At the LDA level, an isolated sheet of GeTaVS6 (+1.5% uniaxial strain in its plane, at right angles to a shortest lattice vector) shows an ionization energy of 5.80 eV. According to r2SCAN, an isolated sheet of ordered W0.5Mo0.5Se2 has an ionization energy of 5.46 eV.